Computed values

With HSE06@PBE, we obtain for InAlN2 in I-42d a calculated energy gap of 2.5 eV. As measured, Al0.5In0.5N (alloy, wurtzite, P63mc) has an optical gap of 2.56 eV (film, sputtered on sapphire, degenerate n-type 10^20-10^21 cm-3, Burstein-Moss shifted). Calculations on marcasite-type iron diselenide (uniaxially strained by +2% along [001], zero transverse strain) with LDA yield a calculated energy gap of 0.4 eV. In the lab, unstrained FeSe2 (Pnnm) shows a band gap of 0.9 eV. Calculations on CdCl2-type cadmium dibromide with HSE06 yield a calculated energy gap of 3.7 eV. As measured, it has a band gap of 4.5 eV. Calculations on cubic lithium iodide with TPSS yield a calculated energy gap of 4.4 eV. In experiments on it, the band gap is 6.1 eV (rock salt, mostly low-temperature values).